Computed values

MoVS4 in P-6m2, hexagonal, +1% (0001) biaxial strain
functional: PBE+D3(BJ)
electronic density of states near the Fermi level (within about 0.2 eV): 0.296 states/eV per atom
near-EF spin polarization: -45.11 %
maximum spin magnetic moment on a single atom: 0.706 Bohr magnetons

MnTe in P63/mmc, hexagonal, -1% (0001) biaxial strain
functional: AM05
remark: doubtful
electronic density of states near the Fermi level (within about 0.2 eV): 0.383 states/eV per atom

Er2CuAl3 in R-3m, rhombohedral
functional: LDA
electronic density of states near the Fermi level (within about 0.2 eV): 3.932 states/eV per atom
near-EF spin polarization: -86.67 %
maximum spin magnetic moment on a single atom: 2.400 Bohr magnetons

TaGa3 in I4/mmm
functional: LDA
electronic density of states near the Fermi level (within about 0.2 eV): 0.210 states/eV per atom

SnW2S3Se3, 2D sheet
functional: PBE
electronic density of states near the Fermi level (within about 0.2 eV): 0.518 states/eV per atom

InPb4Te5 in I4/mmm
functional: vdW-DF-cx
remark: doubtful: the k-mesh, or the interpolation on it, may be too coarse
electronic density of states near the Fermi level (within about 0.2 eV): 0.167 states/eV per atom

ZrCu2Hg in Fm-3m
functional: PBEsol
electronic density of states near the Fermi level (within about 0.2 eV): 0.349 states/eV per atom
average electron speed at the Fermi level: 5.563 10⁵ m/s

AgF in P63/mmc
functional: WC
remark: doubtful
electronic density of states near the Fermi level (within about 0.2 eV): 0.133 states/eV per atom

Cu6GaPb in Pmm2, orthorhombic, -3% uniaxial deformation along [100], cell otherwise fixed
functional: PW91
electronic density of states near the Fermi level (within about 0.2 eV): 0.283 states/eV per atom

Ti2Si3C3Sn2 in R3m, rhombohedral
functional: rev-vdW-DF2
electronic density of states near the Fermi level (within about 0.2 eV): 0.562 states/eV per atom
near-EF spin polarization: 25.55 %
maximum spin magnetic moment on a single atom: 0.210 Bohr magnetons

In4AsN3 in Cm, monoclinic
functional: LAK
electronic density of states near the Fermi level (within about 0.2 eV): 0.080 states/eV per atom

TaSi2 in I4/mmm, on the lattice of WSi2
functional: LDA
electronic density of states near the Fermi level (within about 0.2 eV): 0.267 states/eV per atom
average electron speed at the Fermi level: 7.780 10⁵ m/s

Na3Ag2 in P4/mmm, tetragonal
functional: PBEsol
electronic density of states near the Fermi level (within about 0.2 eV): 0.285 states/eV per atom

NbW2S6, sheet, +2.4% uniaxial strain along a shortest lattice vector, other dimensions held
functional: PBE
electronic density of states near the Fermi level (within about 0.2 eV): 0.302 states/eV per atom
total energy per atom referenced to zero strain: 6.873 meV atom⁻¹
uniaxial stress (tension positive): 2.961 N/m

AgCu2In in F-43m, cubic
functional: PBE
electronic density of states near the Fermi level (within about 0.2 eV): 0.280 states/eV per atom
average electron speed at the Fermi level: 12.54 10⁵ m/s

PtPbSi in F-43m
functional: rVV10
electronic density of states near the Fermi level (within about 0.2 eV): 0.433 states/eV per atom
average electron speed at the Fermi level: 7.997 10⁵ m/s

WMoCu3Al3 in Pmm2, orthorhombic
functional: LDA
electronic density of states near the Fermi level (within about 0.2 eV): 0.522 states/eV per atom

BaCaRu2O6 in I-42m, tetragonal, using the SrCaRu2O6 cell parameters
functional: PBE
electronic density of states near the Fermi level (within about 0.2 eV): 0.770 states/eV per atom

TiReS2Se2 in P-6m2, on the lattice of NbReS2Se2
functional: PBEsol
electronic density of states near the Fermi level (within about 0.2 eV): 0.569 states/eV per atom

ZrMoN2 in R-3m, rhombohedral, at 5 GPa
functional: WC
electronic density of states near the Fermi level (within about 0.2 eV): 0.517 states/eV per atom
average electron speed at the Fermi level: 4.965 10⁵ m/s

Nb2MoN3 in P-3m1, trigonal
functional: r²SCAN
electronic density of states near the Fermi level (within about 0.2 eV): 0.510 states/eV per atom

Zn in I-43d, cubic
functional: rSCAN
electronic density of states near the Fermi level (within about 0.2 eV): 0.310 states/eV per atom

VNbSe4, 2D sheet, using the VNbS4 cell parameters
functional: PBE
electronic density of states near the Fermi level (within about 0.2 eV): 1.041 states/eV per atom

L10 NiFe, +1% (001) biaxial strain
functional: WC
electronic density of states near the Fermi level (within about 0.2 eV): 0.659 states/eV per atom
average electron speed at the Fermi level: 4.394 10⁵ m/s
near-EF spin polarization: -46.21 %
maximum spin magnetic moment on a single atom: 2.627 Bohr magnetons
experiment: unstrained Fe0.5Ni0.5 (alloy, Fm-3m): ordered moment = 2.54 μB (single crystal, for Fe, 300 K, disordered, neutron scattering)